Calculations on orthorhombic CrCoNi14 (space group Amm2, #38) with r2SCAN meta-GGA yield a Cr 3d PDOS at EF (states/eV/Cr atom) of 1.52, a Co 3d PDOS at EF (states/eV/Co atom) of 1.11 and a Ni 3d PDOS at EF (states/eV/Ni atom) of 1.02. Calculations on rhombohedral SrSn3 (space group R-3m, #166) with r2SCAN meta-GGA yield a Sr 4d PDOS at EF (states/eV/Sr atom) of 0.30, a Sn 5s PDOS at EF (states/eV/Sn atom) of 0.055 and a Sn 5p PDOS at EF (states/eV/Sn atom) of 0.37. With r2SCAN+rVV10, we obtain for monoclinic NaTe6 (space group C2/c, #15) a Te 5s PDOS at EF (states/eV/Te atom) of 0.007 and a Te 5p PDOS at EF (states/eV/Te atom) of 0.14. With r2SCAN meta-GGA, we obtain for monoclinic Ca2La3Pd2 (space group C2/m, #12) a Ca 3d PDOS at EF (states/eV/Ca atom) of 0.37, a La 5d PDOS at EF (states/eV/La atom) of 0.99, a La 4f PDOS at EF (states/eV/La atom) of 0.085 and a Pd 4d PDOS at EF (states/eV/Pd atom) of 0.092.